compound; symmetry; theory; result
Mg4IrAu2; #166; r²SCAN; resistivity times mean free path along worst axis 16.4 ×10⁻¹⁶ Ω m²
La5Ru2Ga; I4/mcm; r²SCAN; resistivity times mean free path along worst axis 33.0 ×10⁻¹⁶ Ω m²
Zr10C9; #15; r²SCAN; resistivity times mean free path along worst axis 45.8 ×10⁻¹⁶ Ω m²
Au2InSn2; P21/m; r²SCAN; resistivity times mean free path along worst axis 17.1 ×10⁻¹⁶ Ω m²
Rh2VGe; Pmmn; r²SCAN; resistivity times mean free path along worst axis 28.0 ×10⁻¹⁶ Ω m²
Sr2La3CuFe4O15; #166; r²SCAN+U; "resistivity times mean free path along worst axis 78.1 ×10⁻¹⁶ Ω m²; spin polarisation of current 100 %"
AgTe2O6; #162; r²SCAN; resistivity times mean free path along worst axis 210 ×10⁻¹⁶ Ω m²
ScTi4Pt5; P4/mmm; r²SCAN; resistivity times mean free path along worst axis 10.8 ×10⁻¹⁶ Ω m²
MgAu8In2; Immm; r²SCAN; resistivity times mean free path along worst axis 13.3 ×10⁻¹⁶ Ω m²
Ca2Si3; #63; r²SCAN; resistivity times mean free path along worst axis 65.7 ×10⁻¹⁶ Ω m²
NbCrB3; #63; r²SCAN; resistivity times mean free path along worst axis 22.1 ×10⁻¹⁶ Ω m²
Sc8C3OS4; #166; r²SCAN; resistivity times mean free path along worst axis 22.3 ×10⁻¹⁶ Ω m²